Calculations on Si substituting for Sb in pyrargyrite (Ag3SbS3) (space group R3c) (1 in 4) with LDA (remark: doubtful: it includes the strain energy of another functional's geometry) yield an energy of substitution of 0.33 eV.

Calculations on AgPS3 (space group C2/m) with PBE yield a smallest interatomic separation of 2.017 Å.